Computed values

When a surface Ti atom (bonded to 8 Si, and to C of the adsorbate; level with the adsorbate-free surface's top heavy atom) beside reacted SiMe3F (split into C3H9Si (on Si and Ti) and F (on Ti)) on bare C54-TiSi2(001) (coverage 0.64 per nm²) is calculated with r2SCAN ΔSCF on r2SCAN+rVV10 geometries (remark: its lab check passed, but had no case like this; the thin slab distorts; the surface is metastable, as it has a lower form; other products may be lower), the Ti 2p3/2 CLS relative to the substrate component is 0.56 eV, the Ti 2p3/2 initial-state shift vs. the substrate line is 0.97 eV and the Ti 2p3/2 XPS shift due to final-state effects, measured from the substrate's own peak is -0.41 eV.
We ran PBEsol ΔSCF on r2SCAN+rVV10 geometries on a surface Ti atom (bonded to 5 O, and to S of the adsorbate; 0.8 Å below the adsorbate-free surface's top heavy atom) beside intact adsorbed thiophene on clean anatase-TiO<sub>2</sub>(101) slab (coverage 0.86 × 10¹⁴ cm⁻²) (remark: its lab check passed, but had no case like this; less sure, as electrons probably drifted into a level that the hole pulls down; less sure for a transition metal in a compound) and found that its Ti 2p3/2 CLS relative to the substrate component is -0.10 eV.